Computed values

[DFT (PBEsol)] trigonal Ta2NbVN4 (P3m1, No. 156): enthalpy of formation = -1.24 eV per atom
[PET-OMAD-S (machine-learned potential)] SnGe (P63mc): enthalpy of formation = 0.04 eV per atom
[PET-OMat-S (machine-learned potential)] orthorhombic YScAlInN4 (Pmm2, No. 25): enthalpy of formation = -1.06 eV per atom
[PET-OMAD-S (machine-learned potential)] In8AsP3Sb4 (P3m1): enthalpy of formation = -0.09 eV per atom
[PBE+D3(BJ)] GaAl3As3Sb (Cm) (remark: doubtful: it includes the strain energy of another functional's geometry): enthalpy of formation = -0.30 eV per atom
[DFT (PBEsol)] ordered HfPtSe3.5S0.5, two-dimensional crystal: enthalpy of formation = -0.83 eV per atom
[r2SCAN+rVV10] Hf3SnSe8 (P-3m1): enthalpy of formation = -1.23 eV per atom
[DFT (LDA)] NbRu2Al (Fm-3m): enthalpy of formation = -0.64 eV per atom